Computed values

[HSEsol] rock-salt magnesia, Li_Mg, lowest-energy configuration for each charge state (remark: not checked against measurements): (0/−) CTL above the VBM = 0.33 eV, ∂(ε(0/-1) − E_VBM)/∂P = 1 meV/GPa, pressure coefficient of EC − ε(0/-1) = 63 meV/GPa [observed: MgO (Fm-3m): defect level above the valence band = 0.6 eV (for Li, acceptor on Mg site, hole release energy)]
[r2SCAN with HSE06 band edges] 2H-aluminium nitride, Mo_Al (remark: less sure for a partly filled d or f shell; the host's gap may be too narrow): (2+/+) CTL above the VBM = 1.80 eV, (2+/+) CTL below the CBM = 3.80 eV, (+/0) CTL above the VBM = 3.94 eV, (+/0) CTL below the CBM = 1.66 eV, (0/−) CTL above the VBM = 4.43 eV, (0/−) CTL below the CBM = 1.17 eV
[DD-RSH-CAM + a hydrogenic model with r2SCAN's band mass] α-stannous oxide, Li_i (remark: an unsure finite-size correction; a lower state may be missing; the host's gap may be too wide; this method missed its lab check): (+/0) CTL above the VBM = 0.49 eV, (+/0) CTL below the CBM = 0.01 eV
[r2SCAN+rVV10] Al substitutional at the S site of freestanding single-layer 2H-MoS2 (remark: such values missed their lab check): (−/2−) CTL above the VBM = 2.34 eV, (−/2−) CTL below the CBM = -0.57 eV, defect level ε(-1/-2) with respect to the vacuum level = -3.82 eV
[HISS] beta-trisilicon tetranitride (space group P6_3/m), V_N–V_Si complex, N site surrounded by 3 Si atoms averaging 1.73 Å away, m_tot(q = +1) = 2 μB, m_tot(q = 0) = 1 μB (remark: this method missed its lab check): (+/0) CTL above the VBM = 1.52 eV, (+/0) CTL below the CBM = 5.10 eV
[DFT (r2SCAN)] indium gallium zinc oxide (space group P2/m), Mg_Zn–O_i complex, cations ordered, energetically most favourable configuration at each charge (remark: the pair may not be bound; one charge would lose its carrier to a band; not checked against measurements): (+/0) CTL above the VBM = -0.09 eV, ∂(ε(+1/0) − E_VBM)/∂P = -13 meV/GPa, pressure coefficient of EC − ε(+1/0) = 33 meV/GPa
[DD-RSH-CAM] α-GeTe (space group R3m), interstitial Al (remark: a charge may not be stable; a lower state may be missing; spin-orbit coupling matters here, and is left out; this method missed its lab check): (3+/+) CTL above the VBM = 0.08 eV, (3+/+) CTL below the CBM = 0.47 eV
[r2SCAN+rVV10] free-standing GaSe monolayer with Si at the Ga site (remark: such values missed their lab check): (+/−) CTL above the VBM = 1.91 eV, (+/−) CTL below the CBM = 0.68 eV, defect level ε(+1/-1) with respect to the vacuum level = -4.17 eV
[hybrid DFT (HSE06)] monoclinic hafnium dioxide, Br_O, O site surrounded by 3 Hf atoms averaging 2.08 Å away, m_tot(q = +3) = 0 μB, m_tot(q = +2) = 1 μB (remark: it has rearranged away from the named sites; one charge is never the lowest (negative U)): (3+/2+) CTL above the VBM = 1.18 eV, (3+/2+) CTL below the CBM = 4.54 eV
[r2SCAN with HSE06 band edges] rhombohedral YOF (space group R-3m), C on Y's site (remark: the host's gap may be too narrow; this method missed its lab check): (+/−) CTL above the VBM = 4.38 eV, (+/−) CTL below the CBM = 2.26 eV
[DFT (r2SCAN)] ordered Hf0.5Zr0.5O2 (space group Pc), V_Zr, spin state with total moment 1 μB for defect charge -3 and 0 μB for defect charge -4, metastable form of the defect at charge -4 (remark: one charge is never the lowest (negative U); this method missed its lab check): (3−/4−) CTL above the VBM = 1.08 eV, (3−/4−) CTL below the CBM = 3.38 eV
[rev-vdW-DF2] Al adatom on a freestanding 1T-phase SnSe2 monolayer (remark: a shallow level, mostly set by the cell's size; depends on the cell's size; such values missed their lab check): (+/0) CTL above the VBM = 0.39 eV, (+/0) CTL below the CBM = 0.32 eV, defect level ε(+1/0) with respect to the vacuum level = -5.79 eV
[hybrid DFT (HSE06)] diamond cubic elemental silicon, As_i, net spin moment: 0 μB for charge +1, 1 μB for charge 0: (+/0) CTL above the VBM = 0.39 eV, (+/0) CTL below the CBM = 0.75 eV
[DD-RSH-CAM] cubic yttrium(III) oxide, Mo_i (remark: a lower state may be missing; less sure for a partly filled d or f shell; the host's gap may be too wide; this method missed its lab check): (5+/4+) CTL above the VBM = 1.73 eV, (5+/4+) CTL below the CBM = 5.35 eV, (4+/3+) CTL above the VBM = 2.36 eV, (4+/3+) CTL below the CBM = 4.72 eV, (3+/2+) CTL above the VBM = 4.16 eV, (3+/2+) CTL below the CBM = 2.92 eV
[hybrid DFT (HSE06)] α-quartz silicon dioxide (space group P3_221), Zn_Si, net spin moment: 1 μB for charge -1, 0 μB for charge -2: (−/2−) CTL above the VBM = 3.22 eV, (−/2−) CTL below the CBM = 4.60 eV
[DFT (r2SCAN)] N on O's site in amorphous In-Zn oxide (In:Zn = 1:3), at an O site originally bonded to Zn at 1.93 Å, Zn at 1.96 Å, In at 2.17 Å, Zn at 2.19 Å (remark: a learned potential made the glass; not checked against measurements, and a related check on crystals missed; one site in one model): (+/−) CTL above the VBM = 0.70 eV
[DFT (r2SCAN)] O at an interstitial site in amorphous In-Ga-Zn oxide (In:Ga:Zn = 2:3:1 at. ratio), per-site values, averaged (remark: a learned potential made the glass; not checked against measurements, and a related check on crystals missed): (0/2−) CTL above the VBM = 0.61 eV
[hybrid DFT (HSE06)] beta-Ga2O3 (space group C2/m), Mn on Ga's site, on the 4i site with 6 O neighbours at a mean 2.00 Å (remark: less sure for a partly filled d or f shell; a charge may not be stable; the carriers may be the host's own; the host's gap may be too narrow; this method missed its lab check): (2+/+) CTL above the VBM = 0.20 eV, (2+/+) CTL below the CBM = 4.03 eV
[hybrid DFT (HSE06)] zinc-blende indium(III) phosphide (space group F-43m), O_P (remark: not converged with the cell's size; this method missed its lab check): (+/0) CTL above the VBM = 0.99 eV, (+/0) CTL below the CBM = 0.43 eV
[r2SCAN+rVV10 with spin–orbit coupling] Sb on Te's site in free-standing monolayer 2H-MoTe2 (remark: such values missed their lab check): (0/−) CTL above the VBM = 0.31 eV, (0/−) CTL below the CBM = 0.73 eV, defect level ε(0/-1) with respect to the vacuum level = -4.64 eV
[DD-r2SCAN] hafnium orthosilicate (space group I4_1/amd), V_Si, spin state with total moment 1 μB for defect charge -3 and 0 μB for defect charge -4, metastable form of the defect at charge -3 (remark: one charge is never the lowest (negative U); an unsure charge correction): (3−/4−) CTL above the VBM = 3.25 eV, (3−/4−) CTL below the CBM = 5.33 eV
[r2SCAN+rVV10 with HSE06 band edges + a hydrogenic model with r2SCAN's band mass] zinc-blende InSb (space group F-43m), interstitial B (remark: an unsure finite-size correction; a lower state may be missing; spin-orbit coupling matters here, and is left out; this method missed its lab check): (+/0) CTL above the VBM = 0.36 eV, (+/0) CTL below the CBM = 0.00 eV
[hybrid DFT (HSE06)] 4H-carborundum (space group P6_3mc), Be_C, at the k site of the C sublattice, magnetization 2 μB (charge state +2) and 3 μB (charge state +1), metastable geometry in charge state +2 (remark: it has rearranged away from the named sites; one charge is never the lowest (negative U)): (2+/+) CTL above the VBM = 0.89 eV, (2+/+) CTL below the CBM = 2.25 eV
[DD-RSH-CAM] hexagonal gallium(III) nitride, K_Ga: (+/0) CTL above the VBM = 1.24 eV, (+/0) CTL below the CBM = 2.39 eV, (0/−) CTL above the VBM = 1.59 eV, (0/−) CTL below the CBM = 2.04 eV, (−/2−) CTL above the VBM = 2.01 eV, (−/2−) CTL below the CBM = 1.62 eV
[r2SCAN+rVV10] I substitutional at the Se site of freestanding single-layer 2H-MoSe2 (remark: such values missed their lab check): (+/0) CTL above the VBM = 0.98 eV, (+/0) CTL below the CBM = 0.59 eV, defect level ε(+1/0) with respect to the vacuum level = -4.60 eV, (0/−) CTL above the VBM = 1.69 eV, (0/−) CTL below the CBM = -0.12 eV, defect level ε(0/-1) with respect to the vacuum level = -3.89 eV
[DD-RSH-CAM] Al7BN8 (space group Cm), As_i, chemically ordered alloy (remark: a lower state may be missing; the carriers may be the host's own; a charge may not be stable; this method missed its lab check): (2−/3−) CTL above the VBM = 5.37 eV, (2−/3−) CTL below the CBM = 0.54 eV
[DD-r2SCAN] zinc-blende Si0.5Ge0.5, W_i, atomically ordered alloy, net magnetization 1 μB/cell (q = +1), 0 μB/cell (q = 0): (+/0) CTL above the VBM = 0.27 eV, (+/0) CTL below the CBM = 0.83 eV
[DD-RSH-CAM] tetragonal germanium oxide, As_O (remark: an unsure finite-size correction; the host's gap may be too wide; this method missed its lab check): (5+/3+) CTL above the VBM = 2.96 eV, (5+/3+) CTL below the CBM = 2.27 eV
[r2SCAN with HSE06 band edges + a polaron self-interaction correction] bixbyite indium sesquioxide, La_In, Wyckoff 24d, CN = 6 (O), d_avg = 2.19 Å (remark: less sure for a partly filled d or f shell; a charge may not be stable; the host's gap may be too narrow): (+/0) CTL above the VBM = 0.51 eV, (+/0) CTL below the CBM = 2.10 eV
[hybrid DFT (HSE06)] YAl3N4 (space group Cm), Ni_Y, chemically ordered alloy (remark: less sure for a partly filled d or f shell; the host's gap may be too narrow; this method missed its lab check): (+/0) CTL above the VBM = 0.54 eV, (+/0) CTL below the CBM = 3.20 eV, (0/−) CTL above the VBM = 1.83 eV, (0/−) CTL below the CBM = 1.91 eV
[dielectric-dependent range-separated hybrid r2SCAN] a vacancy of W beside an adatom of H in free-standing monolayer 2H-WSe2 (remark: such values missed their lab check): (−/2−) CTL above the VBM = 2.33 eV, (−/2−) CTL below the CBM = 0.25 eV, defect level ε(-1/-2) with respect to the vacuum level = -3.44 eV
[DFT (r2SCAN)] monoclinic ZrO2 (space group P21/c), interstitial N, in its lowest form at each charge (remark: not checked against measurements): (+/−) CTL above the VBM = 1.76 eV, ∂(ε(+1/-1) − E_VBM)/∂P = 15 meV/GPa, pressure coefficient of EC − ε(+1/-1) = -14 meV/GPa